Calculations on NbCr3Al2C2 (P3m1) with HSE06 hybrid DFT yield a density of electronic states g(E) within roughly 0.2 eV on either side of the Fermi level of 0.312 states/eV per atom, a Hill shear modulus of 142.1 GPa, a Young's modulus (Voigt–Reuss–Hill average) of 347.0 GPa, an elastic stiffness coefficient c11 of 382.3 GPa, an elastic stiffness coefficient c12 of 110.1 GPa and an elastic stiffness coefficient c13 of 132.9 GPa.
With r2SCAN meta-GGA, we obtain for Ge2SnS2Te (P-3m1, #164) (remark: doubtful: the gap is so narrow that the bands may be crossed or inverted) a theoretical direct band gap of 0.049 eV.
With r2SCAN meta-GGA, we obtain for C15b MgCu4Sn (-2.25% uniaxial strain parallel to [001]) a density of 7.784 g/cm^3, a mean nearest-neighbour distance of 2.580 Å, a shortest Cu nearest-neighbour distance of 2.445 Å, a maximum first-shell bond length around copper of 2.505 Å and an average transverse strain of 0.715 %.
With rigid-ion Morse (force field), we obtain for SnO2 (tin dioxide) (Pbca, #61) a compression modulus of 190 GPa. In experiments on SnO2 (P42/mnm), the bulk modulus is 203 GPa (polycrystal, 293 K, adiabatic).
Calculations on Ni2AgIn4 (R-3m, #166) with SevenNet-0 (machine-learned potential) yield a Hill shear modulus of 18.54 GPa, a Young's modulus (Voigt–Reuss–Hill average) of 51.33 GPa, an elastic stiffness coefficient c11 of 92.70 GPa, an elastic stiffness coefficient c12 of 60.70 GPa, an elastic stiffness coefficient c13 of 63.75 GPa and an elastic stiffness coefficient c33 of 106.2 GPa.
With r2SCAN meta-GGA, we obtain for In2Al4P5Sb (P3m1, #156) (+1.5% biaxial strain parallel to (10-10)) a theoretical band-gap energy of 0.43 eV.
With HSE06 hybrid DFT, we obtain for Ca2LuSbO6 (C2/m, #12) an E_onset (α = 10 μm⁻¹) of 6.249 eV, a reflectivity R(λ = 589 nm) of 9.290 %, a RI at 589 nm of 1.877, an optical constant k at λ = 589 nm of 0.000, a RI at 193 nm of 2.439 and an optical constant k at λ = 193 nm of 0.266.
Calculations on ZrFeSb (P63mc) with DFT-LDA (remark: doubtful: it includes the strain energy of another functional's geometry) yield an E_f of -0.54 eV atom⁻¹.
With r2SCAN meta-GGA, we obtain for Sr2Cd3GaSn4 (P-4m2, #115) an E_f of -0.35 eV atom⁻¹.
With PBEsol+DMFT, we obtain for TiNiCo2 (P4/mmm, #123) (at 2.5 GPa) a max. long-lived d moment (PM state) of 0.344 μ_B, a largest instantaneous d-shell magnetic moment of 1.615 μ_B and a ratio of the quasiparticle effective mass to the band mass of 1.614.
With DFT (PBEsol), we obtain for Na2Sc2As2O (I4/mmm, #139) a density of electronic states g(E) within roughly 0.2 eV on either side of the Fermi level of 0.104 states/eV per atom.
Calculations on PbZrO3 (lead zirconate) (R-3, #148) with HSE06 hybrid DFT (remark: doubtful: it relaxed to a cell whose proportions differ from the given one's by over 8%) yield a theoretical direct band gap of 4.874 eV, a Hill shear modulus of 16.54 GPa, a Young's modulus (Voigt–Reuss–Hill average) of 41.00 GPa, an elastic stiffness coefficient c11 of 147.2 GPa, an elastic stiffness coefficient c12 of 52.63 GPa and an elastic stiffness coefficient c13 of 6.42 GPa.